{"formula": "Ce3Tl5", "sg": "Cmcm", "case": "(110) surface, ending in half a plane of Tl over Ce", "xc": "DFT-r2SCAN", "surface relaxation Δz of the outer Tl atoms (relative to the slab center, outward positive) [angstrom]": -0.24}
{"formula": "Ba3Sn2O7", "sg": "I4/mmm", "case": "Sn on the Ba site (Sn_Ba), 4e Wyckoff site, (x, y, z) = (0, 0, 0.19)", "xc": "DFT-HSE06", "remark": "further charges may be stable", "(+2/0) defect level above the top of the valence band [eV]": 1.99, "(+2/0) defect level below the bottom of the conduction band [eV]": 1.55}
{"formula": "V0.5Ti0.5O2", "sg": "Pmma", "case": "random alloy", "xc": "r2SCAN+U", "remark": "The cell didn't keep the structure that is given, since the atoms of one kind of site moved 0.16 Å together, so its values are those of a distorted form", "avg. interatomic distance for bonded V–O pairs [angstrom]": 1.94, "avg. interatomic distance for bonded Ti–O pairs [angstrom]": 1.96}
{"formula": "(100)-oriented L12 Mn3Ir surface", "sg": "Pm-3m", "case": "2 Mn termination above MnIr", "xc": "DFT-r2SCAN", "WF [eV]": 4.3}
{"formula": "SrLu2O4", "sg": "Cmcm", "case": "Sr vacancy migration, ion charge: 2, path: the easiest", "xc": "r2SCAN on a learned potential's paths", "migration barrier [eV]": 1.22}
{"formula": "Sr3Cu2Zn2As4", "sg": "P-3m1", "case": "(10-11) surface, ending in Sr (out of SrAs) over Cu, As (out of SrAs) and As", "xc": "DFT-r2SCAN", "average surface stress (f_xx + f_yy)/2 (positive in tension) [N/m]": -0.3}
{"formula": "ordered Mg0.75Zn0.25S", "sg": "P-43m", "case": "F replacing S (F_S)", "xc": "r2SCAN with HSE06 band edges", "remark": "further charges may be stable", "PL FWHM (300 K, hole capture, initial charge -1) [eV]": 0.61}
{"formula": "(110)-oriented Sr2Mn2SnO8 surface", "sg": "C2/m", "case": "O termination above O and Sr", "xc": "r2SCAN+U", "occupied surface-state level above the bulk VBM [eV]": 0.30, "energy of the lowest unoccupied surface state below the CBM [eV]": 0.30, "average surface stress (f_xx + f_yy)/2 (positive in tension) [N/m]": 0.6}